Computed values

Formula & Symmetry & Functional & Excess enthalpy over a mechanical mixture of I41/amd LaVO4 and I41/amd ScVO4 [meV/atom] \\
\hline
LaScV2O8 & I-4m2 & PBEsol+U & 60.04 \\